amorphous InGaZnO4, In atom (neighbours O at 2.09, 2.14, 2.17, 2.32 and 2.41 Å; H at 1.90 Å; nearest metal Zn at 3.05 Å; 1.9 Å from the defect) at interstitial H (charge -1; as H on metal; nearest metals In at 1.9 Å, Zn at 2.1 Å, Ga at 2.1 Å, Zn at 2.3 Å and In at 3.1 Å) by LAK on r2SCAN geometries (remark: such values missed their lab check, which had only other elements; a learned potential made the glass; usually not the lowest form at this charge) → quadrupole coupling C_Q of ¹¹⁵In 300 MHz, field-gradient asymmetry η 0.28